ZrTiTe₄ in C2/m, +2.4% [100] uniaxial strain | DFT (LDA) (remark: without LO-TO splitting) | highest-frequency Γ mode without LO–TO splitting: 249 1/cm